{"compound": "tetragonal Sr2MgWO6", "system": "under an applied pressure of 10 GPa", "method": "DFT (PBE)", "remark": "doubtful", "lowest zone-center optical phonon frequency (negative if imaginary) [cm^-1]": 44.18}
{"compound": "hexagonal Zr4AlN3", "space_group": "P63/mmc, no. 194", "system": "using the Ti4AlN3 cell parameters", "method": "PET-MAD-S 1.6 (machine-learned potential)", "lowest zone-center optical phonon frequency (negative if imaginary) [cm^-1]": 68.14}
{"compound": "tetragonal SnGeO4", "space_group": "I-4m2, no. 119", "system": "[001] axis strained uniaxially by -1.2%", "method": "DFT (PBE)", "lowest zone-center optical phonon frequency (negative if imaginary) [cm^-1]": 122.1}
{"compound": "rhombohedral ZrMoCN", "space_group": "R3m, no. 160", "method": "PET-OMAD-S (machine-learned potential)", "lowest zone-center optical phonon frequency (negative if imaginary) [cm^-1]": 164.3}